Calculated properties

gas-phase abstraction Pt(CH3)2(cod) + O → Pt(cyclo[CH2CH2CHCHCH2CHCHCH])(CH3)2 + OH, cod: 1,5-cyclooctadiene / ωB97M-V//ωB97X-D3(BJ) (remark: this method missed its lab check on transition metals' reaction enthalpies) / reaction enthalpy ΔH$_{r}$ (298 K) -56.0 kJ/mol / reaction free energy ΔG at 100 °C and 1 bar -70.3 kJ/mol / reaction free energy ΔG at 200 °C and 1 bar -74.4 kJ/mol / reaction free energy ΔG at 300 °C and 1 bar -78.5 kJ/mol / reaction free energy ΔG at 400 °C and 1 bar -82.7 kJ/mol
OH-terminated m-HfO$_{2}$($\bar{1}$11) (terminal OH: 2.3 nm⁻², bridging OH: 2.3 nm⁻²), C atom (in C9H21HfO3; bonded to H, O and 2 C; one of 3 alike) of the adsorbed product of the step O-H* + Hf(OiPr)4 → O-Hf(OiPr)3* + iPrOH, coverage 0.76 per nm² / HSE06 ΔSCF on r2SCAN+rVV10 geometries (remark: not checked against measurements; the product may have lower forms) / core-level C 1s binding-energy shift (relative to C bonded to H, O and 2 C in gaseous Hf(OiPr)4) 0.05 eV
ruthenium (P6$_{3}$/mmc, hexagonal), ordered alloy with Pt on 1 of 16 Ru sites, neutral Ru15Pt cell of symmetry P-6m2, in tension along [0001], other stresses relaxed / r2SCAN / transverse strain along [2$\bar{1}$$\bar{1}$0] at 1% tensile strain -0.2 % / transverse strain along [2$\bar{1}$$\bar{1}$0] at 2.5% tensile strain -0.5 % / transverse strain along [2$\bar{1}$$\bar{1}$0] at 5% tensile strain -1.0 % / transverse strain along [2$\bar{1}$$\bar{1}$0] at 7.5% tensile strain -1.4 % / transverse strain along [2$\bar{1}$$\bar{1}$0] at 8.8% tensile strain -1.6 % / transverse strain along [2$\bar{1}$$\bar{1}$0] at 10% tensile strain -1.8 %
zinc-blende gallium antimonide (F$\bar{4}$3m, cubic), vanadium on the Ga site / DD-RSH-CAM (remark: an unsure finite-size correction; unreliable, as a larger cell changes the relaxation energy greatly; this method missed its lab check on levels) / reorganization energy for electron capture by the q = 0 defect 0.17 eV / mean phonon energy ħω for electron capture at q = 0 14 meV
Ga$_{2}$O$_{3}$(010) (β phase, bare surface), reaction Ga* + Hdmae(g) → Ga(dmae)* + H* (on O) (dmae = 2-dimethylaminoethoxide) at a top Ga atom (originally bonded to 3 O), 1.37 nm² cell / HSE06-D3(BJ)//r2SCAN+rVV10 (remark: not checked against measurements; the surface is metastable, as it has a lower form) / reaction energy of ligand uptake -4.16 eV
amorphous Ta$_{2}$O$_{5}$ with a surface OH concentration of 4.7 per nm², reaction O-H* + O-Ti(OiPr)3* → (O)2Ti(OiPr)2* + iPrOH (later ligand exchange; following O-H* + Ti(OiPr)4 → O-Ti(OiPr)3* + iPrOH; the grafted Ti is bonded to two O and one OH of the surface), 1.27 nm² cell / HSE06-D3(BJ)//r2SCAN+rVV10 (remark: not checked against measurements; one patch of a glass that a learned potential made) / product desorption energy 1.76 eV
AlSb (F-43m) with Be on 3.12% of the Al sites (5.4×10²⁰ cm⁻³), periodic array of neutral dopants, at the undoped r2SCAN+rVV10 lattice, no spin-orbit coupling / TASK on r2SCAN geometries (remark: not checked against measurements) / p/N$_{A}$ 1
monoclinic arsenic triselenide (P2$_{1}$/c, monoclinic), Gd on the As site (Gd$_{\mathrm{As}}$), on the 4e site with 3 Se neighbours at a mean 2.42 Å, with the pure elements as reservoirs / r2SCAN+rVV10 with HSE06 band edges (remark: not converged with the cell's size; the guest's 4f shell is frozen; not checked against measurements) / energy of defect formation with the Fermi level at the gap centre -3.98 eV / most stable charge state with the Fermi level at midgap 0.00 e
a shorted capacitor of wurtzite Ga0.67Sc0.33N (0001) between Ru-ended RuAl(001) electrodes, 8 cation planes thick, ordered alloy with zigzag chains of the rarer cation, CsCl-type RuAl strained to fit the film, single domain, planes counted from the interface that the polarization points away from / r2SCAN+rVV10 (remark: not checked against measurements; an interface reacted) / layer-resolved out-of-plane cation–anion polar shift (cation layer 1) 0.56 Å / layer-resolved out-of-plane cation–anion polar shift (cation layer 2) 0.56 Å / layer-resolved out-of-plane cation–anion polar shift (cation layer 3) 0.57 Å / layer-resolved out-of-plane cation–anion polar shift (cation layer 4) 0.57 Å / layer-resolved out-of-plane cation–anion polar shift (cation layer 5) 0.57 Å / layer-resolved out-of-plane cation–anion polar shift (cation layer 6) 0.58 Å
2×1 reconstruction of clean Si$_{0.75}$Ge$_{0.25}$(001), band of the scissor of PH2 bonded to Si (one mode per cell) at the reacting site after the step PH3(g) → PH2* + H* (at the two atoms of one dimer (bare Si and bare Si)), 2.4 nm² cell / PBEsol (remark: not checked against measurements; the product may have lower forms) / surface-normal component of the infrared intensity per cell 1.9 km/mol
H interstitial near where Al$_{2}$O$_{3}$ meets the (0001) face of Al$_{0.25}$Ga$_{0.75}$N, 4.6 Å into the amorphous Al2O3 from interface 2, the N face, (000-1), of Al0.25Ga0.75N against Al2O3, bonded to 1 O at charge +1, bonded to 1 Al at charge -1 / HSE06 (remark: one site in one model) / net spin polarization N↑ − N↓ in charge state 0 1 Bohr magnetons / intrinsic atomic orbital (IAO) partial charge of H in charge state 0 0.07 e / largest atomic Hirshfeld spin population, on H, charge state 0 0.48 Bohr magnetons
product complex of the gas-phase reaction Ti(N(CH3)2)4 + SiH3NHSiH3 → Ti(N(SiH3)2)(N(CH3)2)3 + HN(CH3)2, singlet; second reactant: a molecular model of an imide bridge; surface modeled: silicon nitride / ωB97X-D3(BJ) / d(H–N) for the bond formed by the reaction 1.01 Å / Mayer bond order of the new H–N bond made by the reaction 0.93
otherwise clean (10$\bar{1}$0)-oriented AlN surface, reaction H2O(g) + Cl* → OH* + HCl(g) (exchange with a surface group; the molecule's H atom bonds to the surface group's Cl atom, and the rest of the molecule stays on the surface) at a surface Al atom, a neighbouring N bears H, 1.23 nm² cell / HSE06-D3(BJ)//r2SCAN+rVV10 (remark: not checked against measurements; a barrierless path may exist; the saddle may be that of another motion) / activation energy with respect to the adsorbed reactant 0.33 eV / E$_{TS}$ − E(separated reactants) 0.38 eV / reverse reaction barrier relative to the adsorbed product state 0.41 eV / energetic span of the reaction path, desorption included (largest rise from any state to a later one) 0.83 eV
gas-phase reaction SiBr$_{4}$ + CH$_{3}$CH$_{2}$OH → SiBr$_{3}$OCH$_{2}$CH$_{3}$ + HBr / r2SCAN-D4//ωB97X-D3(BJ) (remark: the same calculation in ωB97M-V missed its lab check on activation energies; part of the path wasn't followed, so the barrier may be higher) / ΔH‡ (298 K, singlet path, vs. separated reactants) 44.3 kJ/mol
amorphous InGaZnO4 with 6.9 OH per nm², band of the bend of OH bonded to two Zn (mixed with the bend of OH bonded to Ga; the higher in wavenumber of 2 such; one mode per cell) at the reacting site before the step O-H* + O-SiH2(NEt2)* → (O)2SiH2* + HNEt2 (earlier: SiH2(NEt2)2 binds at O-H and loses NEt2 as HNEt2), 1.2 nm² cell / r2SCAN+rVV10 (remark: one small patch, and a learned potential made the glass) / proportion of the band due to the named motion 61 %
CuAu-I ordered InGaAs2 (P-4m2), Zr on Ga's site, an ordered alloy, in its lowest form at each charge / r2SCAN (remark: not checked against measurements) / lowest principal value of the force dipole tensor at defect charge q = +1, Fermi level at the top of the valence band (positive when it dilates the crystal) 3.0 eV / elastic dipole tensor, middle principal component, q = +1, E$_{F}$ at VBM, positive if the defect expands the lattice 7.2 eV / elastic dipole tensor, max. principal value (q = +1, E$_{F}$ at VBM, > 0 for expansion) 7.2 eV
O interstitial defect in the vicinity of the monoclinic HfO$_{2}$(001)/a-SiO$_{2}$ interface, 5.2 Å into the amorphous SiO2 from interface 2, bonded to 1 O + 2 Si at charge +1, bonded to 2 Si at charge -2 / HSE06 (remark: one site in one model) / net spin polarization N↑ − N↓ in charge state -1 1 Bohr magnetons / closest-neighbor bond length of the O atom, to Si, charge state -1 1.642 Å / intrinsic atomic orbital (IAO) partial charge of O in charge state -1 -0.52 e / largest atomic Hirshfeld spin population, on O, charge state -1 0.80 Bohr magnetons
Mg-Hf co-doped h-BN-like Al$_{0.75}$Sc$_{0.25}$N (4.17% Mg, 4.17% Hf of cation sites), constrained to be planar, stress-free, one quasi-random Al32Sc12Hf2Mg2N48 cell / PBEsol (remark: not checked against measurements) / a-axis lattice constant 3.431 Å / c-axis lattice constant 4.274 Å
GeS$_{2}$ in the amorphous state, reaction Ge-S + HCl → Ge-Cl + H-S of one molecule with one Ge-S bond, at one 2.34 Å bond picked for a low transition state, with the attacked Ge bonded to 2 S, and the leaving S to 2 Ge at an angle of 83° to the bond, with the molecule beside it, before it reacts / r2SCAN+rVV10 (remark: a learned potential made the glass) / r(Ge_attacked–S_leaving) 2.34 Å / distance of the molecule's chlorine atom from the attacked germanium atom 3.10 Å / d(Cl_molecule–H_transferred) 1.32 Å / distance between the leaving S and the transferred H 4.18 Å
m-zirconia, O vacancy paired with La on the Zr site (V$_{\mathrm{O}}$–La$_{\mathrm{Zr}}$), charge -2, spin 1/2, on the O site with 3 Zr at a mean 2.09 Å, about C1 symmetry / r2SCAN on HSE06 geometries / total net spin on lanthanum atoms 0.02 electrons / total net spin on oxygen atoms 0.30 electrons / total net spin on zirconium atoms 0.68 electrons
ferroelectric o-phase (Pca21) Hf$_{0.5}$Zr$_{0.5}$O$_{2}$ (001) layer between two grounded Ti-terminated TiN (111) contacts, 8 cation planes thick, ordered alloy, rock-salt TiN strained to fit the film, abrupt single-domain model, polarization counted from cubic fluorite, with Ta in place of all the outermost cations and 1/2 O added for each outermost cation at its top interface / LDA on r2SCAN+rVV10 geometries (remark: not checked against measurements) / difference in average electron barrier height of the two interfaces (polarization up minus down) 0.15 eV / energy per unit area for upward polarization relative to downward -0.35 J/m²
c-indium oxide, Zn on the In site (Zn$_{\mathrm{In}}$), on the In site with 6 O neighbours at a mean 2.19 Å, net spin 1 μB at charge 0 and 0 μB at charge -1, in a metastable form at charge 0 / HSE06 (remark: the same atoms are lower as another defect; the host also self-traps holes; such energies were too low in their lab check) / photon energy of vertical emission on hole capture at charge -1, if radiative 0.23 eV / vertical absorption energy for exciting a valence band electron to the defect at charge 0 1.91 eV
an O vacancy with added NH near the interface of amorphous HfO2 on amorphous In2O3, 1.3 Å into the amorphous In2O3 from interface 1 / r2SCAN (remark: one site in one model; a nearby site is lower; a lower state of another sort isn't counted; a lower structure may be missing; the passivant doesn't stay bonded at the defect; the defect moves or rebonds away from this site; an unsure charge correction; its depth differs with its charge; not checked against measurements) / energy released on capture of a gas-phase NH radical (E$_{F}$ = E$_{VBM}$ + E$_{g}$ in amorphous In$_{2}$O$_{3}$) 2.25 eV
clean ZrN(100) surface, ordered monolayer of the carboxylic acid C13H26O2 (R-COOH → RCOO* + ½ H2, R = dodecyl), 3.18 molecules per nm², 1 per cell / rev-vdW-DF2 (remark: not checked against measurements) / SAM formation energy per molecule vs the unfunctionalized surface and gas-phase precursor (negative if exothermic) -3.78 eV / reaction energy per unit area relative to the uncoated surface and gas-phase molecules (negative = favorable) -12.0 eV/nm² / work function of the unfunctionalized surface 2.73 eV